Computed values

According to r2SCAN+D3(BJ), Ta4BiS7 (Cm) (middle pair) (remark: doubtful: the reference from which the result counts may be unsound) has an interaction energy of the pair (negative for attraction) of 0.097 eV.

According to PET-OMat-S (machine-learned potential), Bi6O3GeS5 (Cmme) (middle pair) (remark: doubtful: it includes the strain energy of another functional's geometry) has an interaction energy of the pair (negative for attraction) of -0.056 eV.

According to SevenNet-l3i5 (machine-learned potential), Mg7CuPb4 (Imm2) (close pair) has an interaction energy of the pair (negative for attraction) of 0.002 eV.

At the r2SCAN+D3(BJ)-ATM level, Cu7IrAl8O16 (C2/m) (middle pair) (remark: doubtful: it includes the strain energy of another functional's geometry) shows an interaction energy of the pair (negative for attraction) of -0.315 eV.

At the HSEsol level, Zn8CdSe9 (P1) (far configuration) (remark: doubtful: it includes the strain energy of another functional's geometry) shows an interaction energy of the pair (negative for attraction) of -0.013 eV.

According to DFT-PBEsol, Sr6Cd4GeP7 (C2/m) (close pair) (remark: doubtful) has an interaction energy of the pair (negative for attraction) of 0.012 eV.

According to DFT-HSE06, ordered Hf0.25Zr1.75S (C2/m) (dopants close together) (remark: doubtful: it includes the strain energy of another functional's geometry) has an interaction energy of the pair (negative for attraction) of 0.007 eV.

According to DFT (LDA), Al13Ge2P10Sb5 (C2) (far configuration) (remark: doubtful: it includes the strain energy of another functional's geometry) has an interaction energy of the pair (negative for attraction) of -0.198 eV.

According to PET-MAD-S 1.6 (machine-learned potential), Ta5CdSe12 (P3) (close pair) (remark: doubtful: it includes the strain energy of another functional's geometry) has an interaction energy of the pair (negative for attraction) of 0.494 eV.

At the PET-MAD-S 1.6 (machine-learned potential) level, Hf4W2Al5Sn (Cm) (dopants close together) shows an interaction energy of the pair (negative for attraction) of 0.171 eV.

According to DFT-r2SCAN, Ti13Mo13Si2C24 (P1) (far configuration) (remark: doubtful: the reference from which the result counts may be unsound) has an interaction energy of the pair (negative for attraction) of -1.487 eV.

According to DFT-HSE06, Au8Cu7Mo (Fmmm) (close pair) (remark: doubtful: it includes the strain energy of another functional's geometry) has an interaction energy of the pair (negative for attraction) of -2.043 eV.

At the DFT (LDA) level, In6Al5GeP10Sb2 (Cm) (dopants close together) (remark: doubtful: it includes the strain energy of another functional's geometry) shows an interaction energy of the pair (negative for attraction) of 0.100 eV.

According to OFR2, Ru2Zn11In (C2) (far configuration) (remark: doubtful: it includes the strain energy of another functional's geometry) has an interaction energy of the pair (negative for attraction) of -0.007 eV.

According to DFT-PBEsol, Zr10Mo10B2C13 (P1) (middle pair) (remark: doubtful: the cells may differ in a second way, such as a distortion that only some of them made, so their differences needn't come from the stated change) has an interaction energy of the pair (negative for attraction) of 0.289 eV.

At the DFT-HSE06 level, Sr5LuO12 (Pm) (far configuration) (remark: doubtful: it includes the strain energy of another functional's geometry) shows an interaction energy of the pair (negative for attraction) of -0.909 eV.

At the HSE12s level, Cs8SeCl5Br2 (C2/m) (dopants close together) (remark: doubtful: it includes the strain energy of another functional's geometry) shows an interaction energy of the pair (negative for attraction) of -0.039 eV.

According to DFT-PBEsol, Ca5H5BrCl9 (P1) (dopants close together) has an interaction energy of the pair (negative for attraction) of -0.001 eV.

At the PET-OMat-S (machine-learned potential) level, ZnRu7Si8 (Fd-3m) (far pair) shows an interaction energy of the pair (negative for attraction) of -0.043 eV.

According to r2SCAN+SOC, Pd8Al7Ir (P1) (far pair) (remark: doubtful: it includes the strain energy of another functional's geometry) has an interaction energy of the pair (negative for attraction) of -0.272 eV.

At the r2SCAN+SOC level, In6GaSnP6 (R3) (far configuration) shows an interaction energy of the pair (negative for attraction) of -0.380 eV.

At the rVV10 level, Hf2ZrTiAsS7 (P1) (dopants close together) (remark: doubtful) shows an interaction energy of the pair (negative for attraction) of -1.258 eV.

According to DFT-r2SCAN, Cd9Se3Te5S (P31m) (middle pair) has an interaction energy of the pair (negative for attraction) of -0.068 eV.

According to DFT-HSE06, Mg7AlPt4 (C2) (middle pair) (remark: doubtful: it includes the strain energy of another functional's geometry) has an interaction energy of the pair (negative for attraction) of 0.037 eV.

At the DFT-r2SCAN level, B24AuSi7 (P1) (far configuration) (remark: doubtful: the reference from which the result counts may be unsound) shows an interaction energy of the pair (negative for attraction) of -0.762 eV.

At the DFT-r2SCAN level, Co8Ga7Ni (I4/mmm) (dopants close together) (remark: doubtful: the cells may be in different spin or electronic states, so their differences needn't come from the stated change) shows an interaction energy of the pair (negative for attraction) of -0.352 eV.

At the r2SCAN+D3(BJ) level, Be13AsTe12 (P1) (close pair) (remark: doubtful) shows an interaction energy of the pair (negative for attraction) of 0.065 eV.

According to DFT-HSE06, Nb9Te16Se2 (P1) (dopants close together) (remark: doubtful: it includes the strain energy of another functional's geometry) has an interaction energy of the pair (negative for attraction) of -0.079 eV.

According to HSE06+D3(BJ), Pt5Se7STe2 (P-1) (close pair) (remark: doubtful: it includes the strain energy of another functional's geometry) has an interaction energy of the pair (negative for attraction) of -0.026 eV.

At the PET-MAD-S 1.6 (machine-learned potential) level, Ir4ZnSn7 (Fd-3m) (far configuration) shows an interaction energy of the pair (negative for attraction) of -0.097 eV.

According to DFT-HSE06, Ti8AlS9 (R3m) (dopants close together) (remark: doubtful: it includes the strain energy of another functional's geometry) has an interaction energy of the pair (negative for attraction) of 0.039 eV.

According to SG4, Ba6Au3Cu9Zn2As10 (P1) (middle pair) (remark: doubtful: it includes the strain energy of another functional's geometry) has an interaction energy of the pair (negative for attraction) of 0.353 eV.